Computed values

| Crystal | Symmetry | System | Theory | Result |
|---|---|---|---|---|
| ordered Si0.5Ge0.5 | Fmmm, no. 69 | P = 1 GPa | M06-SX | calculated lowest direct bandgap 0.496 eV |
| CoSiTa | Cmcm, no. 63 | - | BLYP | density of states within about 0.2 eV of the Fermi energy 0.610 states/eV per atom |